{"compound": "Al8Cr", "space_group": "I4/mmm", "method": "HSE06", "net magnetic moment μ [μ_B/atom]": 0.4}
{"compound": "CrMn2ZnO6", "space_group": "R3", "system": "+0.75% biaxial strain parallel to (0001)", "method": "r2SCAN", "net magnetic moment μ [μ_B/atom]": 0.4}
{"compound": "RuYO3", "space_group": "Pnma", "method": "PBEsol", "net magnetic moment μ [μ_B/atom]": 0.2}
{"compound": "MnPdCoFe3", "space_group": "P3m1", "method": "PBEsol", "net magnetic moment μ [μ_B/atom]": 2.1}
{"compound": "MnAu3Al", "space_group": "P21/m", "method": "PBEsol", "net magnetic moment μ [μ_B/atom]": 0.8}
{"compound": "SmNaCs2Cl6", "space_group": "Fm-3m", "system": "at a pressure of 4 GPa", "method": "PBEsol", "net magnetic moment μ [μ_B/atom]": 0.5}
{"compound": "Fe5Pt4Mn", "space_group": "P4/m", "method": "v2-sregTM", "net magnetic moment μ [μ_B/atom]": 1.9}
{"compound": "Pd2PtFeMn2", "space_group": "P4mm", "method": "WC", "remark": "not the ground state", "net magnetic moment μ [μ_B/atom]": 2.0}